Simulation summary

Compound	System	Method	Mean Born effective charge of Al [e]	Mean Born effective charge of Hf [e]	Mean Born effective charge of Zr [e]	Mean Born effective charge of P [e]	Mean Born effective charge of O [e]
Al-P co-doped m-Hf0.5Zr0.5O2 (P21/c), 3.12 cat% Al and 3.12 cat% P	unstressed, disorder represented by a single Hf15Zr15AlPO64 quasirandom cell	r2SCAN+rVV10	3.46	5.17	5.22	4.14	-2.55